Calculated properties

HSE06 predicts that ordered Rb₀.₂₅Na₀.₇₅PaS₃ (space group Im3̄, No. 204) has a calculated least direct gap of 2.72 eV, a calculated band gap with spin-orbit coupling of 2.48 eV and a calculated least direct gap with spin-orbit coupling of 2.50 eV.
HSE06 gives Tl2VSe2F (space group P21/m) a calculated least direct gap of 1.35 eV and a calculated band gap with spin-orbit coupling of 1.21 eV.
r2SCAN+U gives Fe1 O4 W1 (space group Pbcn, No. 60) a calculated least direct gap of 1.73 eV and a calculated band gap with spin-orbit coupling of 1.53 eV.
HSE06 predicts that Fr2AuBr7 (space group I4/mmm) has a calculated least direct gap of 2.03 eV, a calculated band gap with spin-orbit coupling of 1.92 eV and a calculated least direct gap with spin-orbit coupling of 2.02 eV.
HSE06 predicts that Nd2 Rb2 Se6 Zr1 (space group C2/m, No. 12) (remark: 4f levels left out) has a calculated least direct gap of 2.60 eV.
HSE06 gives Ba1 Se3 Zr1 (space group Pnma, No. 62) a calculated least direct gap of 0.96 eV and a calculated band gap with spin-orbit coupling of 0.90 eV.
r2SCAN predicts that MgCrB4 (space group Pbam) has a calculated least direct gap of 0.23 eV.
HSE06 gives H7 K3 Si1 (space group C2/m, No. 12) a calculated least direct gap of 4.00 eV and a calculated band gap with spin-orbit coupling of 3.50 eV.
HSE06 gives Ba2 Cu1 O2 Se1 (space group P4/mmm, No. 123) a calculated least direct gap of 1.44 eV.
HSE06 gives Ca1 Cl6 Cs1 Dy1 (space group P312, No. 149) (remark: 4f levels left out) a calculated least direct gap of 7.06 eV.
GW (G0W0@r2SCAN) predicts that O10 Sn3 Sr4 (space group I4/mmm, No. 139) has a calculated least direct gap of 4.76 eV, a quasiparticle weight at valence top of 0.78, a quasiparticle weight at conduction bottom of 0.84, a calculated band gap with spin-orbit coupling of 4.23 eV and a calculated least direct gap with spin-orbit coupling of 4.75 eV.
r2SCAN+U gives CuCoF5 (space group Immm) a calculated least direct gap of 0.68 eV.
HSE06 gives Ba2LuS3Br (space group P4/nmm) a calculated least direct gap of 3.56 eV and a calculated band gap with spin-orbit coupling of 3.31 eV.
HSE06 predicts that Cs3HTe (space group Pm-3m) has a calculated least direct gap of 3.18 eV, a calculated band gap with spin-orbit coupling of 2.94 eV and a calculated least direct gap with spin-orbit coupling of 2.94 eV.
HSE06 gives Fr2KI3 (space group P-3m1) a calculated least direct gap of 4.59 eV, a calculated band gap with spin-orbit coupling of 4.23 eV and a calculated least direct gap with spin-orbit coupling of 4.23 eV.
r2SCAN+rVV10 predicts that C₁₂H₃₂Cl₂MgN₄O₆ (space group P1̄, No. 2) has a calculated least direct gap of 4.83 eV.
HSE06 gives C₇H₇NO₆Sr (space group P1̄, No. 2) a calculated least direct gap of 4.82 eV and a calculated band gap with spin-orbit coupling of 4.77 eV.
HSE06 gives CsNaFeBr4 (space group P-1) a calculated least direct gap of 3.60 eV.
HSE06 gives PbNp(PO4)2 (space group R-3) a calculated least direct gap of 4.02 eV.
HSE06 predicts that Al2 Ge1 La6 S14 (space group P3, No. 143) has a calculated least direct gap of 3.14 eV and a calculated band gap with spin-orbit coupling of 2.93 eV.
GW (G0W0@r2SCAN) gives Co1 Mo1 O6 Sr2 (space group P1̄, No. 2) a calculated least direct gap of 1.51 eV, a calculated band gap with spin-orbit coupling of 1.21 eV, a quasiparticle weight at valence top of 0.59 and a quasiparticle weight at conduction bottom of 0.67.
HSE06 gives Ca2 Li3 Mo1 O6 (space group C2/m, No. 12) a calculated least direct gap of 1.85 eV.
r2SCAN+rVV10 predicts that Cl5 K1 Na1 Y1 (space group C2/c, No. 15) has a calculated least direct gap of 5.31 eV.
HSE06 predicts that K5 O6 Re1 (space group C2/m, No. 12) has a calculated least direct gap of 3.84 eV, a calculated band gap with spin-orbit coupling of 3.74 eV and a calculated least direct gap with spin-orbit coupling of 3.74 eV.
HSE06 gives C17H16F2O2 (space group P-1) a calculated least direct gap of 4.52 eV and a calculated band gap with spin-orbit coupling of 4.49 eV.
HSE06 predicts that Bi1 Cu1 Ir1 O5 (space group Cc, No. 9) has a calculated least direct gap of 1.02 eV.
HSE06 gives Ag1 B4 F1 O6 (space group C2, No. 5) a calculated least direct gap of 5.51 eV, a calculated band gap with spin-orbit coupling of 5.40 eV and a calculated least direct gap with spin-orbit coupling of 5.40 eV.
HSE06 gives Bi3 Mn1 S6 (space group P2₁/m, No. 11) a calculated least direct gap of 1.15 eV and a calculated band gap with spin-orbit coupling of 1.00 eV.
HSE06 predicts that Cl1 H4 Rb1 (space group Pmmn, No. 59) has a calculated least direct gap of 6.58 eV and a calculated band gap with spin-orbit coupling of 6.52 eV.
HSE06 predicts that Cs1 In1 O2 (space group Pna2₁, No. 33) has a calculated least direct gap of 3.45 eV and a calculated band gap with spin-orbit coupling of 3.44 eV.
HSE06 gives CsPbCrF6 (space group Imma) a calculated least direct gap of 5.00 eV and a calculated band gap with spin-orbit coupling of 4.79 eV.
r2SCAN predicts that Ir1 O6 Ra3 (space group C2/m, No. 12) has a calculated least direct gap of 0.88 eV and a calculated band gap with spin-orbit coupling of 0.71 eV.